optB88-vdW predicts that a (010)-oriented surface of monoclinic SrHfRu$_{4}$Si$_{4}$ (C2/m) (4.1-Å-thick slab) (remark: doubtful: it includes the strain energy of another functional's geometry) has a surface formation energy of 2.0 J m-2.